Simulation summary

According to r2SCAN, Zn on Ga's site next to interstitial F in wurtzite GaN (P63mc) (charge 0, C1 symmetry, local vibrational mode: the 2nd highest of 2, mainly a stretch of Zn-F, in a phonon gap) (remark: its lab check passed, but had no case like this; the structure may be metastable in r2SCAN) has a harmonic wavenumber of 399 cm-1 and a harmonic wavenumber (72-site cell, one k-point) of 402 cm-1.
According to PBEsol, the band of the O-H stretch of weakly hydrogen-bonded OH bonded to Si (one mode per cell) at the reacting site before the step O-Ru(EtCp)* + N2H4 → O-Ru(NHNH2)* + EtCpH (earlier: Ru(EtCp)(dmpd) binds at O-H and loses dmpd as Hdmpd; dmpd = 2,4-dimethylpentadienyl) on SiO₂(101) (α-cristobalite, 4.9 single silanols/nm²) (in-plane cell area of 1.6 nm²) (remark: such values missed their lab check in r2SCAN+rVV10; another conformer than in r2SCAN+rVV10) has a harmonic wavenumber of 3474 cm-1.
According to PBEsol, the band of the antisymmetric Si-C stretch of CH3 bonded to Si (mixed with the rock of CH3 bonded to Si; skeletal bend at Si bonded to two C and two N; the higher in wavenumber of 2 such; one mode per cell) at the reacting site after the step N-H* + SiMe2(NMe2)2 → N-SiMe2(NMe2)* + HNMe2 on β-Si3N4(0001) with 6.0 NH2 and 6.0 NH per nm² (1.5 nm² cell) (remark: such values missed their lab check in r2SCAN+rVV10; the product may have lower forms) has a harmonic wavenumber of 761 cm-1.
At the RPBE at r²SCAN's lattice level, B on Si's site next to interstitial Cr in diamond cubic Si (Fd-3m) (charge +1, Cs but nearly C3v symmetry, local vibrational mode: the highest of 2) shows a harmonic wavenumber (64-site cell, one k-point) of 649 cm-1.
According to r²SCAN+rVV10, a gain peak (mostly the antisymmetric N-C stretch of CH3 bonded to N) in the infrared difference spectrum (after less before, reacting groups only, field normal to the surface, 20 cm-1 line width) of the step Hf(NMe2)4 → Hf(NMe2)3* + NMe2* on Ru(0001), with a quarter layer of O in hcp hollows (2×2) (1.0 nm² cell) (remark: such values missed their lab check in r2SCAN+rVV10; the product may have lower forms) has a harmonic wavenumber of 1154 cm-1.
At the r2SCAN level, the C(O)-Sc(Hf) complex in baddeleyite-type hafnium dioxide (charge 0, at a 3-fold site of O, C1 symmetry, local vibrational mode: the only one, mainly a stretch of O-C) (remark: its lab check passed, but had no case like this) shows a harmonic wavenumber of 1029 cm-1, a harmonic wavenumber (¹³C in place of ¹²C at the defect's C) of 1003 cm-1 and a harmonic wavenumber (¹⁸O in place of ¹⁶O at an O 1.40 Å from the defect's C) of 1011 cm-1.
At the r2SCAN level, the C(Ge)-Oᵢ complex in diamond-cubic germanium (at the measured lattice, charge 0, Cs symmetry, local vibrational mode: the 3rd highest of 5) shows a harmonic wavenumber of 535 cm-1, a harmonic wavenumber (64-site cell, one k-point) of 527 cm-1 and a harmonic wavenumber (¹³C in place of ¹²C at the defect's C) of 516 cm-1.
At the PBEsol level, the band of the symmetric C-H stretch of CH3 bonded to Si (3 modes per cell) at the reacting site after the step SiMe3(NMe2) → SiMe3* + NMe2* on bare Cu(111) (0.9 nm² cell) (remark: such values missed their lab check in r2SCAN+rVV10; the product may have lower forms) shows a harmonic wavenumber (intensity-weighted mean) of 2904 cm-1.
At the r2SCAN level, the Al(Ti)-Hᵢ complex in rutile titania (P4₂/mnm, #136) (charge 0, C1 symmetry, local vibrational mode: the 2nd highest of 2, a bend or wag of H across its bond to O) (remark: the perfect host has unstable modes in r2SCAN) shows a harmonic wavenumber of 1067 cm-1 and a harmonic wavenumber (¹⁸O in place of ¹⁶O at an O 0.98 Å from the defect's H) of 1065 cm-1.
At the PBEsol at r²SCAN's lattice level, a substitutional vanadium impurity at the Si site neighboring a C self-interstitial in 4H-carborundum (4H polytype, charge +3, Cs symmetry, local vibrational mode: the 2nd highest of 4) (remark: may lie within the host's longitudinal optical band) shows a harmonic wavenumber of 963 cm-1.
At the PBEsol level, the C(S)-N(S) complex in 2H-molybdenum(IV) sulfide (2H polytype, at the measured lattice, charge -1, C3v symmetry, local vibrational mode: the highest of 4, 2-fold degenerate) shows a harmonic wavenumber of 719 cm-1.
According to PBEsol, the band of the Ir-O stretch of O bonded to Ir and Mo (mixed with the Mo-Cl stretch of Cl bonded to Ir and Mo; one mode per cell) at the reacting site after the step MoO2Cl2 → MoOCl2* + O* on bare Ir(111) (1.0 nm² cell) (remark: such values missed their lab check in r2SCAN+rVV10; the product may have lower forms) has a harmonic wavenumber of 334 cm-1.
At the rev-vdW-DF2 level, the band of the bend of OH bonded to Ga (the higher in wavenumber of 2 such; one mode per cell) at the reacting site before the step O-H* + Si(OEt)4 → O-Si(OEt)3* + EtOH on amorphous InGaZnO₄ surface carrying 6.9 × 10¹⁴ OH/cm² (in-plane cell area of 1.2 nm²) (remark: such values missed their lab check in r2SCAN+rVV10; one small patch, and a learned potential made the glass) shows a harmonic wavenumber of 872 cm-1.
At the PBEsol at r²SCAN's lattice level, the C(As)-Hᵢ complex in CuAu-I ordered InGaAs₂ (In and Ga in alternate (001) planes (the real alloy is mostly random), charge 0, Cs symmetry, local vibrational mode: the 3rd highest of 6, a bend or wag of H across its bond to C) (remark: the structure may be metastable in r2SCAN) shows a harmonic wavenumber (64-site cell, one k-point) of 731 cm-1.
At the HSE06 at r²SCAN's lattice level, N(O) in cubic scandium(III) oxide (Ia3̄, #206) (charge +4, C1 symmetry, local vibrational mode: the 2nd highest of 2, an asymmetric O-N-O stretch) (remark: its lab check passed, but had no case like this) shows a harmonic wavenumber of 1048 cm-1.
At the PBEsol at r²SCAN's lattice level, the C(O)-N(O) complex in alpha-aluminium oxide (R3̄c, #167) (charge +1, C1 symmetry, local vibrational mode: the only one, mainly a stretch of N-C) (remark: its lab check passed, but had no case like this; the ground state's spin is unsure) shows a harmonic wavenumber of 1226 cm-1.
According to HSE06 at r²SCAN's lattice, the Al(Si)-Si(Hf) complex in zircon-type hafnium orthosilicate (charge -2, C1 symmetry, local vibrational mode: the highest of 2, in a phonon gap) (remark: its lab check passed, but had no case like this) has a harmonic wavenumber of 821 cm-1.
According to PBEsol at r²SCAN's lattice, the Al(Y)-Ge(Y) complex in cubic yttrium(III) oxide (charge -1, C1 symmetry, local vibrational mode: the highest of 3 found about its light atoms, mainly a stretch of O-Al) (remark: its lab check passed, but had no case like this) has a harmonic wavenumber of 644 cm-1.
According to RPBE at r²SCAN's lattice, the B(Mg)-Sc(Mg) complex in rock-salt magnesia (charge +2, Cs symmetry, local vibrational mode: the 2nd highest of 4) (remark: its lab check passed, but had no case like this) has a harmonic wavenumber of 1122 cm-1.
At the r²SCAN+rVV10 level, the band of the symmetric N-C stretch of CH3 bonded to N (one mode per cell) at the reacting site before the step NMe2* → MeN=CH2* + H* (earlier: NMe2 is adsorbed alone) on bare Mo(110) (1.1 nm² cell) (remark: such values missed their lab check in r2SCAN+rVV10) shows a harmonic wavenumber of 915 cm-1 and a harmonic wavenumber with D in place of H of 789 cm-1.